Simulation summary

hybrid DFT (HSE06) run on rhombohedral perovskite lanthanum aluminate, calcium-vacancy pair (Ca_La–V_O) (remark: a level of Ca_La–v_O may be missing) finished: transition level above valence band (+2/+1) = 0.04 eV, transition level below conduction band (+2/+1) = 5.43 eV, transition level above valence band (+1/0) = 3.81 eV, transition level below conduction band (+1/0) = 1.65 eV, transition level above valence band (0/-1) = 4.14 eV, transition level below conduction band (0/-1) = 1.32 eV